Calculated properties

## zinc-blende SiGe, Co interstitial, ordered alloy, +1 charge state, spin 1, nearly tetrahedral (Td) symmetry
HSE06 hybrid DFT results
net unpaired spin on all cobalt atoms combined: 1.85 electrons
net unpaired spin on all germanium atoms combined: -0.03 electrons
net unpaired spin on all silicon atoms combined: 0.18 electrons